DFT results

Within r²SCAN+rVV10//rev-vdW-DF2, the surface reaction RuF5(ads) + Al(ads) → RuF4(ads) + AlF(ads) on Al/Ru-terminated RuAl(110) (remark: the same calculation in rev-vdW-DF2 missed its lab check; the slab's lower magnetic state isn't used) is found to have an activation barrier from the separately adsorbed reactants of 0.05 eV.